| Formula | Space group | System | Method | Result |
|---|---|---|---|---|
| Mg4Bi2O9 | P-3c1 | - | a calculation of effective masses (r²SCAN on HSE06's structure, without spin-orbit coupling) | electron mass in the lightest direction 0.35 mₑ; electron mass in the heaviest direction 0.36 mₑ; density-of-states mass of the electrons 0.34 mₑ; electrons' distance to the next band at their edge 0.92 eV; electrons' least distance to the next band, among the states near their edge 0.68 eV; distance from the electrons' edge to the other spin's 0.00 eV |
| Zn2GaPN4 | Pmn21 | - | r²SCAN+rVV10 | formation energy -0.63 eV/atom |
| PaTlO3 | Pm-3m | - | DFT (r2SCAN) | density 9.57 g/cm³; energy above competing phases -44 meV/atom; cohesive energy 6.34 eV/atom |
| Ga2Fe3Ge4 | Cmcm | without spin polarization | DFT (r2SCAN) | density 8.15 g/cm³; cohesive energy 3.76 eV/atom; states at Fermi level 0.496 per eV per atom |